First-principles data

When Mn3O4F2 (P21/c) is calculated with r2SCAN+U, the Mn–O nearest-neighbor distance is 1.84 Å and the Mn–F nearest-neighbor distance is 1.96 Å. We ran r2SCAN+rVV10 on SrCaCdBi2 (Cmc21) and found that its distance to the convex hull is 24 meV atom⁻¹, its E_coh per atom is 2.94 eV per atom, its ρ is 6.54 g/cm3 and its SOC-corrected formation energy is -0.807 eV per atom. We ran DFT-r2SCAN on Sc4 Y1 Zr1 (Amm2) and found that its shear modulus G is 33.8 GPa, its modulus of elasticity is 84.7 GPa, its Poisson coefficient is 0.25, its ρ is 3.86 g/cm3, its bulk modulus B is 57.3 GPa and its universal anisotropy is 0.08. We ran r2SCAN shifted to the HSE06 gap on Fr1 H1 O7 S2 (P1̄) and found that its long-wavelength limit of the optical refractive index n_∞ is 1.55, its ε_∞ is 2.39, its refractive index at 589 nm is 1.56, its zero-frequency electronic birefringence Δn(0) is 0.032, its optical birefringence at 589 nm is 0.032 and its Abbe number is 77. We ran DFT-r2SCAN on La2TiPd3Ge4 (P-4m2) and found that its interband imaginary permittivity ε″ at 3 eV is 10 and its interband imaginary permittivity ε″ at 5 eV is 8.8. When Ir3 Rh3 V2 (P6̄m2) is calculated with DFT-r2SCAN, the theoretical E_g^SOC is 0.00 eV. We ran DFT-r2SCAN on Hf1 Rh1 Y1 (Imma) and found that its interband imaginary permittivity ε″ at 0.5 eV is 55, its interband imaginary permittivity ε″ at 0.75 eV is 40, its interband imaginary permittivity ε″ at 1 eV is 32, its interband imaginary permittivity ε″ at 1.25 eV is 25, its interband imaginary permittivity ε″ at 1.5 eV is 21 and its interband imaginary permittivity ε″ at 2 eV is 21. When Ba4 Hf1 S6 (R3̄c) is calculated with r2SCAN+rVV10, the abs(C_Q) for S is 3.06 MHz and the highest S NQR frequency is 1.76 MHz.